## intermetallic NbCu2Al3 in P4/mmm, lattice parameters set to NbPd2Al3 values
HSE06 results
theoretical band gap: 0.0 eV

## Rb2In2PbSn in P4mm
OFR2 results
theoretical band gap: 0.0 eV

## intermetallic LaTiPd2 in P4/mmm, lattice parameters set to LaScPd2 values
HSE06 results
theoretical band gap: 0.0 eV

## Cs2RbTlPd2S4 in Cm, +2.25% shear strain between [001] and [010]
r2SCAN results
theoretical band gap: 1.4 eV

## Y2CoPtC (yttrium cobalt platinum carbide) in P4/mmm
HSE06 results
theoretical band gap: 0.0 eV

## ScNbS4 in P2/c
HSE06 results
theoretical band gap: 0.9 eV

## WCo3Si4 (tungsten cobalt silicide) in R3
HSE06 results
theoretical band gap: 0.0 eV

## CaIr2SiP in I4mm, on the lattice of CaCo2SiP
LDA results
theoretical band gap: 0.0 eV

## Zn2STe in P-4m2, +1.6% uniaxial strain along [001]
DD-PBE0 results
theoretical band gap: 1.7 eV
measured: unstrained ZnS0.5Te0.5 (alloy): band gap = 2.36 eV

## CdScAu2Si2 (cadmium scandium gold silicide) in P-6m2
r2SCAN results
theoretical band gap: 0.0 eV

## Ti3S3Se2Te in R3, lattice parameters set to Hf3S3Se2Te values
HSE06+D3(BJ) results
theoretical band gap: 0.7 eV

## L21 TaFe2Al
MS2 results
theoretical band gap: 1.0 eV

## Sr2GaSi in Amm2
LDA results
theoretical band gap: 0.0 eV

## A15 Ta3Sn, -1% [111] uniaxial strain
r2SCAN results
theoretical band gap: 0.0 eV
measured: unstrained Ta3Sn (A15, Pm-3n): band gap = 0 eV (a metal, no gap)

## ilmenite-type ZnSiO3 in R-3
HSE06 results
theoretical band gap: 6.0 eV

## intermetallic Sc3Mn2Pd in P4/mmm
PBEsol results
theoretical band gap: 0.0 eV

## PdNi2Ga in P4/mmm, +1.6% biaxial strain in the (110) plane
r2SCAN+SOC results
theoretical band gap: 0.0 eV

## Zr2CAs in P6_3/mmc
HISS results
theoretical band gap: 0.0 eV

## CsRb2TaTe4 (cesium rubidium tantalum telluride) in I-42m
r2SCANh results
theoretical band gap: 2.1 eV

## intermetallic CsCd2 in Imma
HSEsol+SOC results
theoretical band gap: 0.0 eV

## arsenic in R-3m
rVV10 results
theoretical band gap: 0.9 eV
measured: As (grey amorphous): band gap = 1.2 eV (300 K)

## Zn2CdSe3 in I212121
LDA results
remark: doubtful: the gap is so narrow that the bands may be crossed or inverted
theoretical band gap: 0.1 eV

## β-lead dioxide in P4_2/mnm
SG4 results
theoretical band gap: 0.0 eV
measured: optical gap = 1.7 eV (β)

## Cu2Ge in P-62m
LAK results
theoretical band gap: 0.0 eV

## Ta2SiGe3 in Cm
LDA results
theoretical band gap: 0.0 eV
measured: TaGe1.5Si0.5 (alloy): band gap = 0 eV (metallic, no gap)

## AgAl2S3I in Cm
HSE06 results
theoretical band gap: 2.9 eV

## MgBi2F8 (magnesium bismuth fluoride) in C2/m
GW (G₀W₀@HSE06) results
theoretical band gap: 8.0 eV

## tellurium dioxide in Fdd2, under +3% shear between [100] and [010]
HSE06 results
theoretical band gap: 4.4 eV
measured: unstrained TeO2 (amorphous): optical gap = 3.79 eV (bulk glass)

## Al3PAs2 in P3m1, pressure: 6 GPa
r2SCAN results
theoretical band gap: 1.6 eV

## intermetallic Zr3Ga in Pm-3m
HISS results
theoretical band gap: 0.0 eV

## Sr2TaO4 in I4/mmm, at 2 GPa
HSE06 results
theoretical band gap: 0.0 eV

## Ca2AuN (calcium gold nitride) in R-3m, lattice parameters set to Ba2AuN values
CAM-B3LYP results
theoretical band gap: 3.3 eV